First-principles data

According to r²SCAN+rVV10, substitutional Zr on the Cu site at the coincidence-site-lattice interface between Al-terminated θ-CuAl$_{2}$(001) and bilayer graphene (substituting for Cu 0.5 Å from the interface plane, one solute atom per 1.08 nm², matched at 3:20 surface cells, rotated by 15°, graphene strained by 3.5% and -0.4%) (remark: not checked against measurements; an idealized interface, with no sites tried inside the graphene; the boundary rebuilt around the solute; the solute relaxes over 1 Å off that site) has an impurity segregation energy with respect to a substitutional lattice site in bulk CuAl$_{2}$ (negative if bound) of -1.42 eV.
At the optB88-vdW//rev-vdW-DF2 level, the reaction CH4* → CH3* + H* on Si-terminated IrSi(011) (axes b < a < c) precovered with 8.9 CH3 per nm² (1.57 nm² cell) (remark: the same calculation in rev-vdW-DF2 missed its lab check on clean surfaces' barriers; the layer rearranges into a lower form than its reference; the layer has a lower arrangement that the search missed; counts from the reactant's rearranged layer; the top may be too high, as its layer is in a higher form than the reactant's) shows an activation energy from the adsorbed reactant of 2.02 eV.
According to ωB97M-V//ωB97X-D3(BJ), the reactant complex of the gas-phase ligand exchange Sn(N(CH3)2)4 + BH3 → SnH(N(CH3)2)3 + BH2N(CH3)2 (singlet) (remark: not checked against measurements) has a H$_{rel}$ (298 K, separated reactants as zero) of -167.1 kJ mol⁻¹.
At the PBEsol on HSE06 geometries level, a fluorine atom occupying an oxygen lattice site complexed with a nitrogen atom occupying an oxygen lattice site ($\mathrm{F_{O}}$–$\mathrm{N_{O}}$) in monoclinic zirconium oxide (charge +1, spin 1/2, on the O site with 3 Zr at a mean 2.09 Å and the O site with 3 Zr at a mean 2.09 Å, about C1 symmetry, nucleus: N with 3 Zr at 2.13 to 2.20 Å, part of the defect and with the most spin) (remark: this charge is never the stable one) shows an isotropic hyperfine parameter A$_{iso}$ of ¹⁴N of 13.1 MHz, a ¹⁴N dipolar HFCC A$_{dip}$ (A∥ = A$_{iso}$ + 2A_dip) of 32.4 MHz, a ¹⁴N NQCC of 5.97 MHz and a ∫(ρ↑ − ρ↓) dV over the atom's Voronoi cell of 0.765 electrons.
According to r²SCAN, the 24 Zn atoms in amorphous In-Ga-Zn oxide (In:Ga:Zn = 5:1:3) (defect-free, quenched sample 6) (remark: not checked against measurements; a learned potential made the glass) has an atom-to-atom spread (1σ) of the initial-state Zn 1s shift of 0.19 eV, a minimum initial-state Zn 1s binding energy shift relative to the mean of -0.41 eV and a largest positive deviation of the initial-state Zn 1s core-electron binding energy (CEBE) from its mean over the atoms of 0.41 eV.
At the ωB97M-V/SMD//B3LYP-D4 level, the fourth transition state in the aqueous oxidation of the Si-Si bond of SiF3-SiH2SiH3 (a cluster model of silicon) by HO2⁻ (3 further explicit waters, etchant at 1 mol/L, multistep oxidation; at this point: 2 Si-O bonds form, Si-Si breaks, O-O breaks and H transfer) shows a Si–Si(leaving group) Wiberg bond index of 0.63, a charge of the central Si in Knizia's intrinsic atomic orbital scheme of 1.78 e and a q$_{IAO}$(leaving Si) of 0.12 e.
According to transition-state theory on r²SCAN+rVV10, the etch step Cl2(g) → Cl (held as an anion, near the surface but with no covalent bond to it) + Cl (on the site's own Si and its neighbour Ge), with the surface's Si-Ge parted (the first reaction of Cl2 near the Si-Ge back bond of (*Ge)2(*GeCl)SiCl; Ge in place of three of the site's Si neighbours) on Si(100)(2×1) with two Cl atoms per dimer (one on each Si) (1.18 nm² cell) (remark: this method missed its lab check on barriers; another bond may react more easily) has a log10(r/s⁻¹) for barrier crossing per vacant site from the gas at 1 Torr and 25 °C of -5.0, a log10(r/s⁻¹) for barrier crossing per vacant site from the gas at 1 Torr and 250 °C of -1.8, a log10(r/s⁻¹) for barrier crossing per vacant site from the gas at 1 Torr and 600 °C of 0.0, a common logarithm of the rate coefficient in s⁻¹ for crossing the barrier from the adsorbed state at 25 °C of 1.6 and a common logarithm of the rate coefficient in s⁻¹ for crossing the barrier from the adsorbed state at 250 °C of 6.0.
At the PBEsol on r²SCAN geometries level, La migration by the vacancy mechanism in TiC (Fm-3m) (on Ti's site, paired with a vacancy of Ti, rich limits set by the pure elements or spontaneous vacancies, ignoring other compounds) (remark: the same calculation in r2SCAN missed its lab check; a lower path may be missing; diffusion in real samples may be far faster) shows an activation energy of diffusion with equilibrium vacancies, Ti-rich of 6.54 eV and an activation energy of diffusion with equilibrium vacancies, C-rich of 5.87 eV.
According to r²SCAN, an O atom (bonded to 2 In and 2 Zn at 1.90 to 2.23 Å) in amorphous In-Ga-Zn-O (In:Ga:Zn = 2:3:1) (defect-free, quenched sample 3) (remark: such values missed their lab check; a learned potential made the glass) has a NQCC C_Q for ¹⁷O of 1.37 MHz and an EFG asymmetry parameter η of 0.36.
According to optB86b-vdW on r²SCAN geometries, Mn on Ta's site in TaN (P-6m2) (rich limits set by the pure elements or spontaneous vacancies, ignoring other compounds) (remark: not checked against measurements) has a defect formation energy of dissolved Mn, Ta-rich chemical potentials, bulk Mn reference of 2.21 eV and a defect formation energy of dissolved Mn, N-rich chemical potentials, bulk Mn reference of -0.46 eV.
At the TASK on r²SCAN geometries level, heavily carbon-doped BAs (F-43m, 1.1×10²¹ dopant atoms/cm³ on 3.12% of the arsenic sites) (periodic array of neutral dopants, at the undoped r2SCAN lattice, no spin-orbit coupling) (remark: not checked against measurements) shows a ΔE$_{V}$ on doping (host-core aligned) of 0.065 eV, a Bloch character retained by the valence band edge of 97 %, a VBM weight on C of 1.9 %, a shift of the conduction band minimum on doping, referenced to the host atomic cores of 0.064 eV, a retained spectral weight at the conduction band minimum (CBM) of 99 % and a C character at the bottom of the conduction band of 0.2 %.
At the HSE level, a silicon atom occupying an aluminum lattice site complexed with a zirconium atom occupying an aluminum lattice site ($\mathrm{Si_{Al}}$–$\mathrm{Zr_{Al}}$) in w-aluminium nitride (in its lowest form at each charge) (remark: the pair may not be bound; not checked against measurements) shows a lowest principal elastic dipole moment at charge +2 and E$_{F}$ = E$_{v}$ (positive sign: defect expands the lattice) of 1.4 eV, a second-largest principal value of the elastic dipole tensor P$_{ij}$ at q = +2 with the Fermi level at the valence band edge (positive sign for expansion) of 4.0 eV and a largest principal value of the elastic dipole tensor in charge state +2 with the Fermi level at the VBM (positive for lattice expansion) of 14.3 eV.
According to HSE, a calcium atom occupying an aluminum lattice site complexed with an oxygen vacancy defect ($\mathrm{Ca_{Al}}$–$\mathrm{Vac_{O}}$) in corundum (aluminium oxide) (charge 0, spin 1/2, about C1 symmetry, nucleus: Al with 5 O at 1.83 to 1.96 Å, with the most spin) (remark: the isotropic part lacks core polarization) has an isotropic ²⁷Al HFCC of 241 MHz and a ²⁷Al dipolar hyperfine coupling b (A$_{∥}$ = a$_{iso}$ + 2b) of 19.1 MHz.
According to r²SCAN, a regular Si-Si bond with added 2 F near the interface of SiO2 on relaxed Si0.25Ge0.75(001) (0.7 Å into the Si0.25Ge0.75 from interface 2) (remark: one site in one model; not checked against measurements) has an energy released on binding 2 free F atoms at constant charge 0 of 9.71 eV, an E$_{bind}$ (positive = bound) referenced to 2 F atoms in vacuum, E$_{F}$ = E$_{V}$ of Si$_{0.25}$Ge$_{0.75}$ of 9.71 eV, a dissociation energy into 2 free F atoms, Fermi level at midgap of Si$_{0.25}$Ge$_{0.75}$ of 9.71 eV and an energy to remove 2 F atoms to the free-atom limit, Fermi level at the bottom of the Si$_{0.25}$Ge$_{0.75}$ conduction band of 9.71 eV.
According to HSE, Mg on Si's site next to S on O's site in alpha-quartz SiO2 (P3221) (charge -1, spin 1/2, about C1 symmetry, nucleus: Si with 3 O at 1.61 Å and 1 S at 2.08 Å, 2.08 Å from the atom with the most spin) (remark: the isotropic part lacks core polarization) has an isotropic hyperfine constant a(²⁹Si) of 25.9 MHz and a ²⁹Si anisotropic hyperfine parameter b (with A∥ = a + 2b) of -1.37 MHz.
At the B2GP-PLYP-D3(BJ)//ωB97X-D3(BJ) level, the gas-phase dissociation Sb(SiMe3)Cl2 → Sb(SiMe3)Cl + Cl (remark: not checked against measurements) shows a bond strength (BDE, 0 K) of 3.32 eV.
According to r²SCAN+rVV10//rev-vdW-DF2, CH$_{3}$CH$_{2}$O* on Cl-precovered Mo(110), 8.9 Cl nm⁻² (1.12 nm² cell) (remark: the same calculation in rev-vdW-DF2 missed its lab check on clean surfaces; the layer rearranges into a higher form than its reference, and a lower one may exist) has an energy of formation from CH$_{4}$(g), H$_{2}$O(g) and H$_{2}$(g) of 0.98 eV and a change in adsorption energy relative to the clean surface (positive = weaker binding) of 1.12 eV.
At the HSE06 ΔSCF on r²SCAN+rVV10 geometries level, a C atom (in C2F3O2; bonded to 3 F and C) of the adsorbed product of the step OH* + CF3COOH → O2CCF3* + H2O on hydroxylated bixbyite In$_{2}$O$_{3}$(111) surface with 3.4 bridging OH groups per nm² (coverage 0.56 per nm²) (remark: not checked against measurements; the product may have lower forms) shows a C 1s CLS vs. the C site with 3 F and one C as bonded neighbors in gas-phase CF$_{3}$COOH of -2.12 eV.
At the ωB97X-D3(BJ) level, the reactant adduct in the vapor-phase ligand-exchange step ScBr$_{3}$ + SiCl$_{4}$ → ScBr$_{2}$Cl + SiBrCl$_{3}$ (singlet) shows a r_Sc–Br (bond cleaved in the reaction) of 2.43 Å, a MBO(Sc–Br) for the bond broken during the reaction of 1.05, a r_Si–Cl (bond cleaved in the reaction) of 2.09 Å, a MBO(Si–Cl) for the bond broken during the reaction of 0.99, a Sc–Cl distance (bond formed in the reaction) of 2.62 Å and a Mayer bond order (MBO) of the Sc–Cl bond created during the reaction of 0.37.
At the HSE level, an As-vacancy defect close to the Al$_{2}$O$_{3}$-on-InAs(001) interface (InAs termination: In) (5.1 Å into the InAs from interface 1, the upper cation-terminated (001) face of InAs against Al2O3, at a site bonded to 4 In) (remark: one site in one model; one charge is only metastable; this method missed its lab check; includes rebonding) shows a position of the vertical -1 → -2 level above the top of the valence band of InAs of 1.24 eV, an E$_{relax}$ after vertical transition (-1 → -2) of 0.13 eV, a position of the vertical -2 → -1 level above the top of the valence band of InAs of 0.98 eV, an E$_{relax}$ after vertical transition (-2 → -1) of 0.14 eV and a ΔQ between the relaxed geometries of charge states -1 and -2 of 4.2 amu^½ Å.
According to optB88-vdW//rev-vdW-DF2, the reaction AlH$_{3}$(N(CH$_{3}$)$_{3}$)* → AlH$_{3}$* + N(CH$_{3}$)$_{3}$* on Rh(111) precovered with 11.9 Al per nm² (1.01 nm² cell) (remark: the same calculation in rev-vdW-DF2 missed its lab check on clean surfaces' barriers; the barrier may be too high, as the path starts above the reactants' lowest state; the saddle has no imaginary mode on a rigid slab; the surface itself rearranges; the layer rearranges into a higher form than its reference, and a lower one may exist; the search may have missed a lower arrangement of the layer; the clean surface was searched harder than the layer; the saddle is mainly another motion than the bond's breaking; further bonds break past the saddle) has a change in transition-state energy from the clean surface, with both energies relative to the gas of 1.25 eV.
At the HSE level, F on O's site in amorphous In-Ga-Zn oxide (In:Ga:Zn = 2:1:1) (at an O site originally bonded to Ga at 1.79 Å, Zn at 1.93 Å, In at 2.08 Å) (remark: a learned potential made the glass; not checked against measurements; one site in one model) shows a Fermi level, counted upwards from the conduction band minimum, at which the ion takes two electrons and parts into a neutral O vacancy and a distant ion (charge +1) of 0.69 eV.
At the HSE level, a Si atom (bonded to 1 O at 1.64 Å, 1 N at 1.74 Å and 2 Si at 2.34 to 2.36 Å; bonded to the added O; 1.2 Å into the Si from the interface) at a regular Si-Si bond with added O (charge 0; 1.1 Å into the Si from the interface) in a stack of SiO$_{2}$/Si(001) structure after nitridation (remark: one small model of the interface) shows a ground-state IAO charge of Si of 0.94 e.
According to PBEsol on HSE06 geometries, a barium atom occupying a hafnium lattice site complexed with the lithium interstitial ($\mathrm{Ba_{Hf}}$–$\mathrm{Li_{i}}$) in baddeleyite-type hafnium dioxide (charge 0, spin 1/2, about C1 symmetry, nucleus: Li with 4 O at 1.82 to 1.96 Å and 3 Hf at 2.63 to 2.72 Å, part of the defect, 2.88 Å from the atom with the most spin) (remark: this charge is never the stable one) has an isotropic HFCC of ⁷Li of -1.31 MHz, a dipolar HFCC A$_{dip}$ of ⁷Li (A∥ = A$_{iso}$ + 2A_dip) of 1.50 MHz, an e²qQ/h for ⁷Li of -0.25 MHz and a ∫(ρ↑ − ρ↓) dV over the atom's Voronoi cell of -0.002 electrons.